Pt2B (space group P-3m1)
functional: GGA-PBE
total magnetic moment per atom: 0.00 μB per atom